CaCu5-type YCu5 (space group P6/mmm), on the lattice of CaCu5; WC; D(E) averaged from about 0.2 eV below to about 0.2 eV above E$_F$ 0.570 states/eV per atom